Computed values

| Crystal | Symmetry | Theory | Result | measured |
|---|---|---|---|---|
| MoAu2Ag | P4/mmm | r2SCAN | (ρλ)_ab 8.115 10⁻¹⁶ Ω m²; ρλ product along [001] 16.52 10⁻¹⁶ Ω m² | - |
| InS | C2/m | DD-RSH-CAM | computed band gap 1.97 eV | InS (orthorhombic, Pnnm): band gap 2.07 eV (4.2 K) |